We ran r2SCAN+rVV10 on monoclinic niobium triselenide [P2_1/m] and found that its interband ε2 averaged over 800–2500 nm is 7.9.